Q: What does r2SCAN give for tetragonal Ir5 La8 Rh1 in I-4, tetragonal?
A: The formation energy from the elements is -0.76 eV atom⁻¹.